Simulation summary

When a 2D slab of CrS2 (space group R3m) (1 layer) is calculated with rMGGAC, the mean electron mass is 0.87 electron masses. When a 2D slab of Ge2SbS3 (space group P2_1/m) (2 layers) is calculated with vdW-DF3-opt1, the density of states within about 0.2 eV of the Fermi level is 0.167 states/eV per atom.